First-principles data

r²SCAN+rVV10 with HSE06 band edges gives the hexagonal BN(0001)/TiO2(110) [P42/mnm] heterojunction a valence-band edge of BN above that of TiO2 of 1.67 eV and a conduction-band edge of BN above that of TiO2 of 3.81 eV.
r²SCAN+rVV10 gives the Td-MoTe2/ML SnSe2 contact a work per unit area to rigidly separate the interface of 0.247 J/m2, an interfacial spacing of 3.45 Å, a work function Φ of the contact of 4.67 eV and a VL shift on addition of the two-dimensional layer of 0.573 eV.
DD-r²SCANH with spin-orbit coupling predicts that Cu2InGaTe4 (space group I-4) has a bandgap difference (lowest direct − fundamental, DD-r2SCANH) of 0.00 eV.
r²SCAN+rVV10 gives a body-centered cubic Mo(100)/tetragonal CuGaSe2(110) junction, coincidence cell 3 a shortest distance across the interface of 2.51 Å and an interface dipole (ID) of -0.656 eV.
r²SCAN+rVV10 predicts that P-31m Ta2N(11-2-1) on F-43m InP(110) (remark: this method failed a lab check: work of separation) has an ideal work of separation (W_sep) of 2.29 J/m2.
r²SCAN+rVV10 gives Fm-3m Pd(111) on P-3m1 Ba5Ta4O15(0001) (remark: this method failed a lab check: work of separation) an ideal work of separation (W_sep) of 0.949 J/m2.
r²SCAN+rVV10 gives a hexagonal C(0001)/rhombohedral RbLaO2(0001) junction a shortest distance across the interface of 3.52 Å and an interface dipole (ID) of 2.64 eV.
hybrid DFT (HSE06) gives Ga4SnO8 (space group C2/m) a calculated min. direct gap of 4.09 eV and a calculated band gap in the presence of spin-orbit coupling of 4.05 eV.
r²SCAN+rVV10 predicts that a monoclinic TiO(20-1)/hexagonal PtSn(10-11) junction has an ideal work of separation (W_sep) of 3.56 J/m2, a shortest distance across the interface of 2.54 Å and a contact potential of -2.13 eV.
r²SCAN+rVV10 with HSE06 band edges predicts that the hexagonal LiO(11-20)/TiO2(100) [P42/mnm] heterojunction, coincidence cell 3 has a valence-band edge of LiO above that of TiO2 of -0.155 eV and a conduction-band edge of LiO above that of TiO2 of 0.833 eV.
r²SCAN+rVV10 with HSE06 band edges gives the cubic IrP3(100)/tetragonal Ba2SnO4(001) heterojunction a valence-band edge of IrP3 above that of Ba2SnO4 of 3.83 eV and a conduction-band edge of IrP3 above that of Ba2SnO4 of 0.105 eV.
r²SCAN with HSE06 band edges gives Lu3Si5 on Ge(110) an n-type barrier height of 0.367 eV and a p-type barrier height of 0.285 eV.
DFT (r2SCAN) predicts that CuGePSe (space group Pca21) has a formation energy per atom of -0.2 eV atom⁻¹.
r²SCAN+rVV10 predicts that a 3C-Ag(110)/cubic antiperovskite Ca3PN(110) junction has a shortest distance across the interface of 2.12 Å and an interface dipole (ID) of 2.26 eV.
DFT (r2SCAN) predicts that L21 MgNi2Sn has a density ρ of 7.58 g/cc, an energy relative to the most stable decomposition products of 14 meV atom⁻¹, an E_coh of 3.80 eV atom⁻¹ and a DOS at the Fermi level of 0.48 per eV per atom.
r²SCAN+rVV10 predicts that double-layer AgIO3 (remark: this method failed a lab check: normal stiffness) has a layer-breathing force constant per unit area (K_z) of 134 GPa/nm.